Simulation summary

Crystal & Symmetry & Functional & Cell volume per atom [Å3/atom] \\
\hline
tetradymite-type Bi2Te2Se & R-3m & r2SCAN+rVV10 & 33.1 \\